Compound, Space group, System, Method, Remark, Result
CrCl3, -, sheet, PBEsol+DMFT, -, calculated band-gap energy 2.38 eV
Sc3Au2Al2Zn2, Cm, -, optB86b-vdW, doubtful: it includes the strain energy of another functional's geometry, formation enthalpy -0.61 eV per atom
Li2MgRuO4, "P2/m, No. 10", "neutral antisite Li on the Ru sublattice (Li_Ru), 32-atom cell, from the pure elements", PBEsol, doubtful: the cell isn't fully relaxed, formation energy E_f -1.14 eV
WCrB(100) surface, "Immm, No. 71", 6.1 Å film, HISS, -, vacuum work function 4.16 eV
MgPdGa, Pnma, "(010) surface, 8.3 Å film", PET-MAD-S 1.6 (machine-learned potential), -, specific surface energy 1.22 J m⁻²
ScBi2AlO6, "P21/c, No. 14", "Si at the Bi position (Si_Bi), 1 in 8", PBEsol, -, total spin magnetic moment of the cell 1 Bohr magnetons
ordered Ga0.5Al0.5P0.5As0.5, "Pmm2, No. 25", "neutral antisite Ga on the As sublattice (Ga_As), 32-atom cell", v2-sregTM, doubtful, total spin magnetic moment of the cell 0.236 Bohr magnetons; maximum site-projected spin moment 0.047 Bohr magnetons
strontium gallate, "Ama2, No. 40", "neutral missing O atom (v_O) (site 1 of 3), 42-atom cell, from the pure elements", MACE-MPA-0 (machine-learned potential), -, formation energy E_f 4.23 eV
LaRhSn3, "I4mm, No. 107", "neutral missing Sn atom (v_Sn) (9-fold site), 25-atom cell", r2SCAN+SOC, -, N(E) within ~0.4 eV of E_F 0.379 states/eV per atom
ordered Cd0.25Zn0.75Se0.5Te0.5(11-20) surface, "P3m1, No. 156", 6.3 Å film, r2SCAN+D3(BJ)-ATM, -, electron affinity (EA) 3.43 eV
MgCoB, "P4/nmm, No. 129", -, r2SCAN, -, lattice constant a 3.497 Å; lattice parameter c 5.666 Å; calculated density 4.509 g/cc; average distance from each atom to its closest neighbor 2.208 Å; smallest interatomic separation 2.008 Å
Al2Se3, P3m1, "sheet, 2 layers", r2SCAN+D3(BJ), doubtful, vacuum work function 6.84 eV